Calculated properties

As1 Cu1 Ge1 S1 [R3m], cell parameters taken from CuGeAsSe; r2SCAN meta-GGA; mean nearest-neighbour distance 2.338 Å; mean bond length between the S site and its 4 nearest neighbours 2.337 Å